optB88-vdW run on Co3Ni5 [Cmmm] (remark: doubtful: it includes the strain energy of another functional's geometry) finished: E_form = 0.0 eV per atom
HSE run on tetragonal lithium copper silver chloride LiCuAg₂Cl₄ [I4̄2m] finished: density = 3.742 g/cm³, mean nearest-neighbour (NN) spacing = 2.432 Å, unit-cell parameter a = 5.651 Å, cell length c = 11.89 Å, mean Ag–neighbor distance (4 nearest neighbors) = 2.608 Å, mean Cu–neighbor distance (4 nearest neighbors) = 2.370 Å